With r2SCAN, we obtain for a (001)-oriented surface of tetragonal ScGeSe (#129) (terminated by Se over Sc) an outer atoms move out from slab middle (Se) of 0.12 Å.
Calculations on a (100)-oriented surface of monoclinic MgV2O6 (#15) (terminated by O over O, V and O) with r2SCAN yield an outer atoms move out from slab middle (O) of 0.06 Å.
With r²SCAN+rVV10, we obtain for a (121)-oriented surface of triclinic CuC5N2H5I (#2) (terminated by H over I) an outer atoms move out from slab middle (H) of 0.15 Å.
Calculations on the (110) surface of MnGa12 (Im-3m) (ending in half a plane of Ga over 4 Ga) with r2SCAN yield an outer atoms move out from slab middle (Ga) of -0.76 Å.
Calculations on the (101) surface of Zr4NbGa3 (I4/mcm) (ending in Zr over Ga) with r2SCAN yield an outer atoms move out from slab middle (Zr) of -0.22 Å.
Calculations on a (131)-oriented surface of orthorhombic LaNiSn2 (#63) (terminated by Ni over Sn) with r2SCAN yield an outer atoms move out from slab middle (Ni) of -0.72 Å.
Calculations on a (001)-oriented surface of tetragonal TbCo2B2 (#139) (terminated by half a layer of Tb over B) with r2SCAN yield an outer atoms move out from slab middle (Tb) of -0.32 Å.
Calculations on a (001)-oriented surface of tetragonal Mg3Pd4In (#139) (terminated by half a layer of MgIn over 2 Pd) with r2SCAN yield an outer atoms move out from slab middle (Mg) of -0.23 Å and an outer atoms move out from slab middle (In) of -0.20 Å.
Calculations on a (0001)-oriented surface of rhombohedral Ba6In5N (#167) (terminated by half a layer of N over In) with r2SCAN yield an outer atoms move out from slab middle (N) of -1.13 Å.
Calculations on a (100)-oriented surface of monoclinic LaAu2(SO4)4 (#12) (terminated by 2 O over 2 O) with r2SCAN yield an outer atoms move out from slab middle (O) of 0.01 Å.
Calculations on a (11-20)-oriented surface of wurtzite ZnSe (#186) (terminated by ZnSe over ZnSe) with r2SCAN yield an outer atoms move out from slab middle (Zn) of -0.49 Å and an outer atoms move out from slab middle (Se) of 0.14 Å.
Calculations on a (001)-oriented surface of orthorhombic KCdCl3 (#62) (terminated by Cl over K) with r²SCAN+rVV10 yield an outer atoms move out from slab middle (Cl) of -0.01 Å.
Calculations on the (010) surface of BiMg2VO6 (Cmcm) (ending in 2 O over V) with r2SCAN yield an outer atoms move out from slab middle (O) of -0.36 Å.
Calculations on the (010) surface of BeSnAsP (I212121) (ending in As over half a plane of P and Be2Sn2) with r2SCAN yield an outer atoms move out from slab middle (As) of -0.07 Å.
Calculations on the (111) surface of ZnSc2S4 (Fd-3m) (ending in half a plane of Sc over Zn) with r2SCAN yield an outer atoms move out from slab middle (Sc) of -0.37 Å.
With r2SCAN, we obtain for a (10-11)-oriented surface of hexagonal Mg5Rh2 (#194) (terminated by half a layer of Mg over Mg and 2 Rh) an outer atoms move out from slab middle (Mg) of 0.18 Å.